First-principles data

| formula | space group | theory | result |
|---|---|---|---|
| tetragonal KCuO | I4/mmm, no. 139 | r2SCAN | Cu quadrupolar coupling constant C_Q (absolute value) 48.5 MHz; highest Cu NQR frequency 24.3 MHz; principal EFG component V_zz at the O site -5.81 ×10²¹ V/m²; O quadrupolar asymmetry parameter η_Q 0.16; O quadrupolar coupling constant C_Q (absolute value) 3.59 MHz; highest O NQR frequency 1.07 MHz |
| TaNbPd6 | Pmm2 | r2SCAN | Nb quadrupolar coupling constant C_Q (absolute value) 41.8 MHz; highest Nb NQR frequency 6.96 MHz |